Computed values

CaF2-type CoSi2(111) slab, t_film = 9.3 Å | DFT (LDA) (remark: doubtful: it includes the strain energy of another functional's geometry) | surface energy: 1.9 J/m2
In3PAsSb(11-20) slab in P3m1, t_film = 6.5 Å | PBE+D3(BJ) (remark: doubtful: it includes the strain energy of another functional's geometry) | surface energy: 0.6 J/m2
rock salt ZrN(001) slab, t_film = 11.5 Å | DFT-PBE | surface energy: 1.4 J/m2
hcp Au in P63/mmc, (0001) surface, 17.0 Å film | EAM (force field) | surface energy: 0.8 J/m2; vs measured: Au (Fm-3m): mean surface energy = 1.41 J/m² (near melting point)
TaNbAsP(010) slab in Imm2, t_film = 3.4 Å | SevenNet-l3i5 (machine-learned potential) | surface energy: 1.6 J/m2
hexagonal close-packed Ag(0001) slab, t_film = 14.1 Å | PET-MAD-S 1.6 (machine-learned potential) | surface energy: 0.9 J/m2; vs measured: Ag (Fm-3m): mean surface energy = 1.1 J/m² (solid-vapour, at the melting point)
Ga2Al3As3Sb2(11-20) slab in R3m, t_film = 6.2 Å | DFT-PBEsol | surface energy: 0.7 J/m2
MgPtO2 (magnesium platinum oxide) in R-3m, (11-20)-oriented surface, t_film = 4.5 Å | DFT-PBE | surface energy: 0.9 J/m2